First-principles data

non-crystalline In–Ga–Zn oxide with [In]:[Ga]:[Zn] = 1:3:6, Zn atom (bonded to 4 O; 2.91 Å from the defect) at an O vacancy holding one H (charge +1; as H on metal; the missing O was bonded to 1 Ga and 3 Zn; nearest metals Zn at 1.8 Å, Zn at 1.8 Å, Zn at 2.7 Å, Zn at 2.9 Å and Ga at 2.9 Å) / HSE06 on r²SCAN geometries (remark: such values missed their lab check; a learned potential made the glass; includes a lasting rearrangement of the glass; the sign means little, as η is near 1) / QCC C_Q for Zn-67: -12.4 MHz